| Compound | Symmetry | Case | Method | Result |
|---|---|---|---|---|
| SrF₂ | - | (110) thin film, around 8 angstroms thick, outermost strontium swapped out for barium | DFT-PBE | computed minimum direct energy gap 5.357 eV |
| Sr₄H₃F₅ | P4̄3m, no. 215 | - | PET-MAD-S 1.6 (machine-learned potential) | polycrystalline transverse sound velocity 2.958 km s⁻¹; elastic Debye temperature θD 387.1 K |